Simulation summary

When H atom transfer from adsorbed CH3C(CH2)NH2 to the Si-terminated CoSi2(111) surface, leaving CH3C(CH)NH2* is calculated with harmonic transition-state theory on rev-vdW-DF2 (remark: this method missed its lab check on barriers), the 200 °C forward rate constant, log10(k/s⁻¹) is 7.7, the 300 °C forward rate constant, log10(k/s⁻¹) is 8.6, the 400 °C forward rate constant, log10(k/s⁻¹) is 9.3, the log10(k_rev/s⁻¹) at 300 °C, per site at unit coverages is 6.9 and the common logarithm of the reaction probability per molecule striking the surface from the gas at 300 °C is 0.0. When decomposition of surface-bound CH2C(CH2)CCH to CH2C(CH)CCH* and H* on Ru/Si-terminated CsCl-type RuSi (110) is calculated with harmonic transition-state theory on optB88-vdW//rev-vdW-DF2 (remark: the same calculation in rev-vdW-DF2 missed its lab check on barriers), the 200 °C forward rate constant, log10(k/s⁻¹) is 5.0, the 300 °C forward rate constant, log10(k/s⁻¹) is 6.6, the 400 °C forward rate constant, log10(k/s⁻¹) is 7.7 and the log10(k_rev/s⁻¹) at 300 °C, per site at unit coverages is 8.9. When the reaction Ru(dmpd)2* + O* → Ru(dmpd)* + CH3C(CH2)CHC(CH2)(CH3)O* on Ru(10-15) (dmpd: 2,4-dimethylpentadienyl) is calculated with harmonic transition-state theory on optB88-vdW//rev-vdW-DF2 (remark: the same calculation in rev-vdW-DF2 missed its lab check on barriers; a much lower path may exist; only an estimate, as no saddle converged), the log10 of the forward rate constant in site⁻¹ s⁻¹ at 200 °C and unit coverages is -12.8, the log10 of the forward rate constant in site⁻¹ s⁻¹ at 300 °C and unit coverages is -7.9, the log10 of the forward rate constant in site⁻¹ s⁻¹ at 400 °C and unit coverages is -4.5 and the log10(k_rev/s⁻¹) at 300 °C, per site at unit coverages is -12.5. When the reaction Al(C2H5)3* → Al(C2H5)2* + C2H5* on Al-terminated θ-CuAl2(001) precovered with 1.1 acac per nm² (1.83 nm² cell, acac: acetylacetonate) is calculated with harmonic transition-state theory on rev-vdW-DF2 (remark: this method missed its lab check on clean surfaces' barriers; the surface itself rearranges; it may split as it lands; may be too fast, as any rise to the separated fragments isn't counted), the 200 °C forward rate constant, log10(k/s⁻¹) is 9.9, the 300 °C forward rate constant, log10(k/s⁻¹) is 10.5 and the 400 °C forward rate constant, log10(k/s⁻¹) is 10.9. We ran harmonic transition-state theory on rev-vdW-DF2 on Al–CH3 bond cleavage in adsorbed Al(CH3), giving Al* + CH3*, on Al/Rh-terminated RhAl(110) (remark: this method missed its lab check on barriers) and found that its 200 °C forward rate constant, log10(k/s⁻¹) is -3.0, its 300 °C forward rate constant, log10(k/s⁻¹) is -0.4, its 400 °C forward rate constant, log10(k/s⁻¹) is 1.5 and its log10(k_rev/s⁻¹) at 300 °C, per site at unit coverages is 8.5. We ran harmonic transition-state theory on rev-vdW-DF2 on the reaction COH* → OH* + C* on Si-terminated tetragonal WSi2(112) (remark: this method missed its lab check on barriers; the surface itself rearranges) and found that its 200 °C forward rate constant, log10(k/s⁻¹) is 2.8, its 300 °C forward rate constant, log10(k/s⁻¹) is 4.5, its 400 °C forward rate constant, log10(k/s⁻¹) is 5.7 and its log10(k_rev/s⁻¹) at 300 °C, per site at unit coverages is -5.7. We ran harmonic transition-state theory on rev-vdW-DF2 on Mo(NH)Br2_ads → MoBr2_ads + NH_ads on Mo2N(001) (β phase, Mo/N surface termination) (remark: this method missed its lab check on barriers; the saddle has no imaginary mode on a rigid slab) and found that its 200 °C forward rate constant, log10(k/s⁻¹) is 6.0, its 300 °C forward rate constant, log10(k/s⁻¹) is 7.3, its 400 °C forward rate constant, log10(k/s⁻¹) is 8.2 and its log10(k_rev/s⁻¹) at 300 °C, per site at unit coverages is 4.8. When breakdown of CCHCHCHCCHCHC* into CHCHCHC* and CCHCHC* on an Rh(111) surface carrying a preadsorbed N layer of 4.0 atoms per nm² (periodic surface cell of 1.01 square nanometres) is calculated with harmonic transition-state theory on rev-vdW-DF2 (remark: this method missed its lab check on clean surfaces' barriers; the layer rearranges into a higher form than its reference, and a lower one may exist), the 200 °C forward rate constant, log10(k/s⁻¹) is -1.0, the 300 °C forward rate constant, log10(k/s⁻¹) is 1.6, the 400 °C forward rate constant, log10(k/s⁻¹) is 3.4 and the log10(k_rev/s⁻¹) at 300 °C, per site at unit coverages is 4.5. When H atom transfer from adsorbed CH2N to the Al-terminated Al3Ta(110) surface, leaving HCN* is calculated with harmonic transition-state theory on rev-vdW-DF2 (remark: this method missed its lab check on barriers), the 200 °C forward rate constant, log10(k/s⁻¹) is -1.6, the 300 °C forward rate constant, log10(k/s⁻¹) is 1.0 and the 400 °C forward rate constant, log10(k/s⁻¹) is 2.9. We ran harmonic transition-state theory on RPBE//rev-vdW-DF2 on the dissociation of adsorbed CH3CH into adsorbed CH2CH and H on the Ni/Si-terminated NiSi(111) surface and found that its 200 °C forward rate constant, log10(k/s⁻¹) is -1.2, its 300 °C forward rate constant, log10(k/s⁻¹) is 1.2, its 400 °C forward rate constant, log10(k/s⁻¹) is 2.9 and its log10(k_rev/s⁻¹) at 300 °C, per site at unit coverages is -4.1. When the reaction Ru(dmbd)* → Ru* + dmbd* on Al-terminated RuAl(100) (dmbd: 2,3-dimethylbutadiene) is calculated with harmonic transition-state theory on r2SCAN+rVV10//rev-vdW-DF2 (remark: the same calculation in rev-vdW-DF2 missed its lab check on barriers; DFT didn't follow the whole path), the 200 °C forward rate constant, log10(k/s⁻¹) is -3.9, the 300 °C forward rate constant, log10(k/s⁻¹) is -1.1, the 400 °C forward rate constant, log10(k/s⁻¹) is 0.8 and the log10(k_rev/s⁻¹) at 300 °C, per site at unit coverages is 8.5. When the conversion of adsorbed CH3CN and adsorbed oxygen into adsorbed CH2CN and adsorbed OH on W(110) is calculated with harmonic transition-state theory on optB88-vdW//rev-vdW-DF2 (remark: the same calculation in rev-vdW-DF2 missed its lab check on barriers), the log10 of the forward rate constant in site⁻¹ s⁻¹ at 200 °C and unit coverages is -6.6, the log10 of the forward rate constant in site⁻¹ s⁻¹ at 300 °C and unit coverages is -3.2, the log10 of the forward rate constant in site⁻¹ s⁻¹ at 400 °C and unit coverages is -0.9 and the log10(k_rev/s⁻¹) at 300 °C, per site at unit coverages is 10.8.